Q: What does optB88-vdW//r²SCAN+rVV10 give for the reaction Si(nPr)(OMe)3 → Si(nPr)(OMe)2* + OMe* (Si(nPr)(OMe)3 = trimethoxy(propyl)silane) on (0001) surface of wurtzite CoO bearing 5.7 bridging OH groups per square nanometre, representing cobalt native oxide (slab cell with a surface area of 1.40 nm²) (remark: r2SCAN+rVV10 missed its lab check on barriers; a higher saddle may lie on the way; a lower path may exist; includes a rearrangement of the surface; this method nearly closes the oxide's gap)?
A: The energy barrier with respect to the adsorbed state is 0.69 eV.

Task: estimate the transition-state theory on rev-vdW-DF2//r²SCAN+rVV10 result for the reaction Ru(tmm)(CO)3 → Ru(tmm)(CO)2* + CO (Ru(tmm)(CO)3 = tricarbonyl(trimethylenemethane)ruthenium) on β-Si3N4(0001) with 6.0 Si-H/nm² and 6.0 NH/nm² (1.50 nm² supercell, gas pressure 10 Pa) (remark: this method missed its lab check on sticking probabilities; from a constrained structure, not a true saddle; with estimated vibrations).
Answer: log10(r_net / s⁻¹) per site at 150 °C, competing reactions neglected -16.6, log10(r_net / s⁻¹) per site at 250 °C, competing reactions neglected -13.8, log10(r_net / s⁻¹) per site at 350 °C, competing reactions neglected -11.8 and log10(r_net / s⁻¹) per site at 450 °C, competing reactions neglected -10.3

Q: What does optB88-vdW//r²SCAN+rVV10 give for the reaction O-H* + Y(MeCp)3 → O-Y(MeCp)2* + MeCpH (Y(MeCp)3 = tris(methylcyclopentadienyl)yttrium) on amorphous HfO2 with 6.7 OH per nm² (1.19 nm² cell) (remark: not checked against measurements; one patch of a glass that a learned potential made; the gaseous product is hardly bound there)?
A: The energy of the adsorbed products relative to the separated reactants is -1.55 eV.

Task: estimate the r²SCAN+rVV10 result for the reaction [C6H6N]H* + Hf(NMe2)4 → [C6H6N]Hf(NMe2)3* + HNMe2 (Hf(NMe2)4 = tetrakis(dimethylamido)hafnium) at a full inhibitor layer of aniline (bound by aniline → aniline*; 0.9 per nm²) on amorphous Al2O3 with 7.2 F per nm² (1.11 nm² cell) (remark: an unconfirmed saddle; one patch of a glass that a learned potential made; the slab has a lower form).
Answer: reacting H-N distance at the transition state (shorter of two) 1.15 Å, max of the two reacting H-N distances at the TS 1.53 Å, reacting Hf-N distance at the transition state (shorter of two) 2.18 Å and max of the two reacting Hf-N distances at the TS 3.92 Å

Q: What does transition-state theory on r²SCAN+rVV10 give for the reaction Hf(NMe2)4 → Hf(NMe2)3* + NMe2* (Hf(NMe2)4 = tetrakis(dimethylamido)hafnium) at a full inhibitor layer of diethyl disulfide (bound by Et2S2 → 2 C2H5S*; 2.7 per nm²), less one molecule per cell, on clean (110) surface of tungsten (1.48 nm² supercell, gas pressure 10 Pa) (remark: not checked against measurements; an unconfirmed saddle; the inhibitors move aside, over an unknown barrier; the product can fall back, so it assumes a further step that takes 1 s; the reference layer relaxed to a lower form; with estimated vibrations)?
A: The log10(r_net / s⁻¹) per site at 150 °C, competing reactions neglected is -12.4, the log10(r_net / s⁻¹) per site at 250 °C, competing reactions neglected is -13.9 and the log10(r_net / s⁻¹) per site at 350 °C, competing reactions neglected is -14.8.

Task: estimate the transition-state theory on r²SCAN+rVV10 result for the reaction [C4H9O3Si]H* + RuO4 → [C4H9O3Si]RuO3(OH)* at a full inhibitor layer of butyltrihydroxysilane (bound by Si(nBu)(OH)3 → SiC4H11O3* + ½ H2; 5.1 per nm²), less one molecule per cell, on clean (0001) surface of ruthenium (1.57 nm² supercell, gas pressure 10 Pa) (remark: not checked against measurements; from a constrained structure, not a true saddle; other bonds change too; the reference layer relaxed to a lower form; the top may be a constrained point on the way into the layer; with estimated vibrations).
Answer: log10 k_r (reverse reaction, k_r in s⁻¹) at 250 °C -8.9

Task: estimate the transition-state theory on optB88-vdW//r²SCAN+rVV10 result for the reaction AlHMe2 → AlC2H6* + H* (AlHMe2 = hydridodimethylaluminium) at a full inhibitor layer of (dimethylamino)trimethylsilane (bound by SiMe3(NMe2) + H* → SiC3H9* + C2H7N; 2.8 per nm²) on amorphous SiO2 surface bearing 4.1 OH groups per nm² (1.45 nm² supercell, gas pressure 10 Pa) (remark: not checked against measurements; one patch of a glass that a learned potential made; the slab has a lower form; with estimated vibrations).
Answer: log10(r_net / s⁻¹) per site at 150 °C, competing reactions neglected -3.0, log10(r_net / s⁻¹) per site at 250 °C, competing reactions neglected -2.9 and log10(r_net / s⁻¹) per site at 350 °C, competing reactions neglected -2.8

Task: estimate the r²SCAN+rVV10 result for the reaction HfCp(OMe)3 → Hf(OMe)3* + C5H5* (HfCp(OMe)3 = (cyclopentadienyl)trimethoxohafnium) at a full inhibitor layer of aniline (bound by aniline → C6H6N* + ½ H2; 5.4 per nm²), less one molecule per cell, on clean (111) surface of copper (slab cell with a surface area of 1.48 nm²) (remark: not checked against measurements; from a constrained structure, not a true saddle; the top may be a constrained point on the way into the layer).
Answer: ΔE‡ relative to the separated reactants 1.16 eV and transition-state energy difference between the inhibited and uninhibited surfaces (inhibited − uninhibited, each at its best site) 1.73 eV

Task: estimate the transition-state theory on r²SCAN+rVV10 result for the reaction Si2Cl6 → Si(SiCl3)Cl2* + Cl* at a full inhibitor layer of butanethiol (bound by BuSH → C4H9S* + ½ H2; 5.6 per nm²) on bare TiN(100) (1.78 nm² cell, gas at 10 Pa) (remark: not checked against measurements; from a constrained structure, not a true saddle; the reference layer relaxed to a lower form; with estimated vibrations).
Answer: log10 of the prefactor of the reaction from the adsorbed state in s⁻¹ at 400 °C 11.8 and log10 of the first-order rate constant for reaction of the adsorbed species, in s⁻¹, at 400 °C -16.8

Task: estimate the transition-state theory on optB88-vdW//r²SCAN+rVV10 (no better than guessing on published processes) result for the initial uptake of bis(cyclopentadienyl)ruthenium with no inhibitor on bare Ru(0001) versus α-cristobalite SiO2(101) with 4.9 single silanols per nm² (at 10 Pa precursor) (remark: r2SCAN+rVV10 missed its lab check on sticking probabilities; first steps on ideal surfaces, not a film's selectivity; the limits are for a further step that takes 1 s or no time; this approach missed its lab check on selectivity; uptake on Ru(0001) may be too high).
Answer: lower limit of log10 of the uptake rate on Ru(0001) over that on hydroxylated cristobalite (150 °C) 13.5 and upper limit of log10 of the uptake rate on Ru(0001) over that on hydroxylated cristobalite (150 °C) 20.0

Task: estimate the rev-vdW-DF2//r²SCAN+rVV10 result for the reaction MoO2Cl2 → MoO2Cl* + Cl* at a full inhibitor layer of aniline (bound by aniline → C6H6N* + ½ H2; 3.9 per nm²), less one molecule per cell, on 0.50 ML O/Mo(110) in the (2×1) phase (3-fold hollow sites) (slab cell with a surface area of 1.82 nm²) (remark: not checked against measurements; the inhibitors move aside, over an unknown barrier).
Answer: energy of the adsorbed products relative to the separated reactants -1.18 eV